Task: estimate the MACE-MPA-0 (machine-learned potential) result for Zn substituting for Ag in CaAg2S2 in P-3m1 (1 in 18).
Answer: substitutional energy -0.54 eV